beta-USi2 in P6/mmm, (11-20) surface, 10.0 Å film by PBEsol+SOC (remark: doubtful: differences from other cells or methods may come from unequal k-meshes, smearings or other settings) -> maximum atom-resolved spin moment 1.439 μ_B, maximum absolute site-resolved orbital moment m_orb 2.095 μ_B
monoclinic Y₂IrSi₂ in C2/m, Ir-site Mn (MnIr), 1 in 6 by r2SCAN+rVV10 (remark: doubtful: a missing or small moment may come from starting with too little spin, or none) -> ΔE_sub 1.93 eV
VRh5 in Cmmm, (010) surface, 16.9 Å film by DFT-PBEsol -> surface formation energy 2.54 J/m2
Ca2Sr6NiPd in Amm2 by hybrid DFT (HSE06) -> bulk modulus 16 GPa
BaMg2FeH8 in P-3m1, (10-10) surface, 7.8 Å film by MS2 -> E_vac − E_VBM 4.19 eV
tetragonal Fe₅Co₃Pd₂ in P4/mmm by DFT (r2SCAN) (remark: without LO-TO splitting) -> highest optical phonon frequency at Γ 299 1/cm
(110) tetragonal NiAgAl₂ surface in P4/mmm, 6.1 Å film by DFT (r2SCAN) (remark: doubtful) -> N(E) within ~0.2 eV of EF 0.218 states/eV per atom
tetragonal LaNiAgSi₂ in P4/nmm, neutral Ni vacancy (VNi), 30-atom cell, from the pure elements by N12 (remark: doubtful: it includes the strain energy of another functional's geometry) -> ΔEf 3.06 eV
monoclinic ScCu₉In₂ in C2/m, neutral antisite Cu on the In sublattice (CuIn), 36-atom cell, from the pure elements by PET-OMAD-S (machine-learned potential) -> ΔEf 0.67 eV
cubic CrAl₁₂ in Im3̄ by DFT-PBEsol -> Poisson's ratio νH in the Hill approximation 0.239, longitudinal wave velocity of the polycrystalline aggregate 7.604 km s⁻¹, shear sound speed (polycrystalline) 4.455 km s⁻¹, Debye temperature (elastic) 584.1 K
tetrataenite (NiFe), Fe-site Al (AlFe), 1 in 16 by SevenNet-l3i5 (machine-learned potential) -> ΔE_sub -0.91 eV
tetragonal Hf₄NiAl in I422, Al-site Ge (GeAl), 1 in 4 by DFT-PBEsol -> ΔE_sub -1.37 eV